Calculated properties

Crystal & Space group & Case & experimental value & Theory & Electron work function [eV] \\
\hline
TiIrPt2 & P4/mmm & (111) surface & - & r²SCAN & 5.32 \\
Ti$_{4}$Ga$_{2}$N$_{3}$ & No. 166 & (01$\bar{1}$8) surface plane & - & r²SCAN & 3.53 \\
Tc$_{2}$TiSi & No. 225 & (1 1 0) surface plane & - & r²SCAN & 4.53 \\
iridium monoboride & No. 63 & (1 0 0) surface plane & - & PBEsol & 4.69 \\
NiScEr & No. 189 & (10$\bar{1}$0) surface plane, spin polarization neglected & - & r²SCAN & 2.72 \\
Pt$_{2}$RhMg$_{2}$ & No. 139 & (1 0 5) surface plane & - & PBEsol & 4.57 \\
Cu$_{4}$Ac$_{3}$Si$_{4}$ & No. 71 & (1 1 4) surface plane & - & r²SCAN & 3.27 \\
MoPt2-type VPt2 & Immm & (015) surface & - & r²SCAN & 4.93 \\
Al$_{2}$NiLi & No. 194 & (21$\bar{3}$0) surface plane, spin polarization neglected & - & r²SCAN & 3.74 \\
NiHf & No. 62 & (1 0 1) surface plane, spin polarization neglected & - & r²SCAN & 3.87 \\
molybdenum mononitride & No. 221 & (1 1 0) surface plane & MoN (phase not stated): work function = 5.33 eV (capacitor top electrode material) & r²SCAN & 4.09 \\
Cu$_{2}$NiTi & No. 59 & (2 1 1) surface plane, spin polarization neglected & - & r²SCAN & 4.42 \\
Nb$_{4}$AlN$_{5}$ & No. 194 & (10$\bar{1}$0) surface plane & - & r²SCAN & 4.41 \\
MnFe5Si4 & C2/m & (010) surface & - & r²SCAN & 4.64 \\
PtBaSb & No. 194 & (11$\bar{2}$8) surface plane & - & r²SCAN & 3.44 \\
InCu$_{6}$Ge & No. 123 & (1 1 3) surface plane & - & r²SCAN & 4.57 \\
MnMoZr$_{2}$Ge$_{2}$ & No. 115 & (0 0 1) surface plane & - & r²SCAN & 3.15 \\
GaIr$_{5}$Sc$_{4}$ & No. 123 & (1 1 0) surface plane & - & r²SCAN & 4.29 \\
PtMgSi & No. 62 & (1 1 2) surface plane & - & r²SCAN & 4.31 \\
V2Ru & I4/mmm & (001) surface & - & r²SCAN & 3.32 \\
Zr3In & Cmcm & (010) surface & - & r²SCAN & 4.00 \\
RhMnGe & No. 62 & (1 0 1) surface plane & - & r²SCAN & 4.34 \\
Mo$_{3}$Ti$_{18}$CsC$_{18}$O$_{6}$ & No. 189 & (0001) surface plane & - & r²SCAN & 1.33 \\
Zr3Ta2N4 & P63/mmc & (21-30) surface & - & r²SCAN & 3.19 \\